Simulation summary

When PbTi$_2$SnO$_6$ (space group Amm2) (+1.2% biaxial strain in the (001) plane) is calculated with r2SCAN, the a-axis lattice constant is 3.865 Å, the b is 7.698 Å, the ρ is 6.426 g/cm³, the average nearest-neighbor distance is 1.970 Å, the shortest O nearest-neighbour distance is 1.723 Å and the longest center-to-vertex distance in the O coordination polyhedron is 2.032 Å.

We ran r2SCAN on ScPtAl (space group P$\bar{6}$2m) (remark: doubtful: the k-mesh, or the interpolation on it, may be too coarse) and found that its a-axis lattice constant is 7.171 Å and its cell length c is 3.527 Å.